Calculated properties

PET-MAD-S 1.6 (machine-learned potential) gives ordered Cd0.5Hg0.5S0.75Se0.25 in Amm2, no. 38 a bulk elastic modulus of 54 GPa. SevenNet-l3i5 (machine-learned potential) predicts that Ca2PtAuN in P4/mmm, no. 123 has a bulk elastic modulus of 73 GPa. DFT-PBEsol gives NiAl5 in I4/mcm, no. 140 a bulk elastic modulus of 102 GPa. PET-OMat-S (machine-learned potential) gives MgIn2ZrN4 in I-42m, no. 121 a bulk elastic modulus of 120 GPa. DFT-PBEsol gives Rb2TaCl6 in Fm-3m, no. 225 a bulk elastic modulus of 14 GPa. DFT-PBEsol gives TiTaSi2 in P2/m a bulk elastic modulus of 168 GPa. hybrid DFT (HSE06) predicts that ordered Ba0.5Sr0.5TaO3 in P4/mmm, no. 123 has a bulk elastic modulus of 200 GPa. DFT-PBEsol predicts that CdGa4Sb4Te in R3m, no. 160 has a bulk elastic modulus of 49 GPa. PET-OMAD-S+D3(BJ) (machine-learned potential) predicts that ZrGe2N4 in R3m, no. 160 has a bulk elastic modulus of 203 GPa. DFT-PBEsol gives Pt4Pd4ZnAg in C2/m, no. 12 a bulk elastic modulus of 218 GPa. DFT-PBEsol predicts that Cd2Hg2SSe3 in P3m1 has a bulk elastic modulus of 53 GPa. PET-MAD-S 1.6 (machine-learned potential) gives SrCd4 in I4/mmm, no. 139 (remark: doubtful: it relaxed to a cell whose proportions differ from the given one's by over 8%) a bulk elastic modulus of 41 GPa. PET-MAD-S 1.6 (machine-learned potential) gives In2GaAl2As5 in R3m a bulk elastic modulus of 61 GPa. PET-OMat-S (machine-learned potential) gives MgGeN2 in I-42d, no. 122 a bulk elastic modulus of 143 GPa. PET-OMat-S (machine-learned potential) predicts that ordered Cs0.5K0.5Br0.5I0.5 in R3m, no. 160 has a bulk elastic modulus of 10 GPa. PBEsol+U predicts that SrTiF6 in R-3m has a bulk elastic modulus of 63 GPa. rVV10 gives Li2ZrI6 in R-3, no. 148 a bulk elastic modulus of 17 GPa. DFT-PBEsol predicts that Sc3GaAl2N6 in P-3m1 has a bulk elastic modulus of 229 GPa. DFT-PBEsol gives BaSe in P63/mmc a bulk elastic modulus of 39 GPa. Experimentally, BaSe (Fm-3m) has a bulk modulus of 43 GPa (high-pressure x-ray diffraction). B3LYP predicts that CdTiSO6 in P312 has a bulk elastic modulus of 138 GPa. DFT-PBEsol predicts that LaY3 in Pm-3m, no. 221 has a bulk elastic modulus of 39 GPa. DFT-PBEsol predicts that Cd3Al2Se6 in R3, no. 146 has a bulk elastic modulus of 35 GPa. SevenNet-l3i5 (machine-learned potential) gives Cs5HBr2F2 in C2/m, no. 12 a bulk elastic modulus of 12 GPa. DFT-PBEsol gives ordered Zn0.5Cd0.5At2 in P2221, no. 17 (2:2 superlattice) a bulk elastic modulus of 10 GPa.